r²SCAN predicts that a N atom occupying an O lattice site (NO) (site 1 of 4) in Na₂ZnGeO₄ (Pc) (1 in 16) has a computed widest gap in the density of states around EF of 1.493 eV and a computed HOMO-LUMO gap of 1.493 eV. HSE predicts that MgCd₂CuO₄ (Cmmm) has a magnetic moment per atom of 0.12 Bohr magnetons per atom.